According to r2SCAN meta-GGA, Fe substituting for Ti (site 2 of 2) in Ti2HfCN2 (Imm2) (1 in 10) has a density of states within about 0.4 eV of the Fermi energy of 0.323 states/eV per atom, a spin polarization near EF of -10.04 %, a net spin magnetisation per cell of 3.819 Bohr magnetons and a maximum local spin moment of 3.289 Bohr magnetons.